Simulation summary

* α-cristobalite SiO2(101) with 4.9 single silanols per nm², Cr atom (in CrHO3; bonded to 3 O, and to O of the surface) of the adsorbed product of the step O-CrO2Cl* + H2O → O-CrO2(OH)* + HCl (earlier: CrO2Cl2 binds at O-H and loses Cl as HCl), coverage 0.61 per nm²: r2SCAN on r2SCAN+rVV10 geometries (remark: the product may have lower forms; less sure, as electrons probably drifted into a level that the hole pulls down) Bader charge of Cr with the core hole (hole charge included) 1.91 e, adsorbate's uptake of Bader electrons in response to core ionisation (overstates the charge transfer) 0.43
* ditantalum nitride (P-31m, trigonal), Cr diffusing by the vacancy mechanism, on the Ta sublattice, in a pair with one Ta vacancy: r2SCAN Q_B(Cr, TS) from Bader charge analysis 0.51 e, m_Cr at the TS 1.12 Bohr magnetons, transition-state relaxation volume -6.6 Å^3, shortest Cr–N separation in the transition-state geometry 2.03 angstrom, shortest Cr–Ta separation in the transition-state geometry 2.47 angstrom